Task: estimate the PBEsol result for the magnesium mercury zinc sulfide Mg2Hg2ZnS5 (I-4m2).
Answer: hole effective mass mh* harmonically averaged over directions 0.371 m0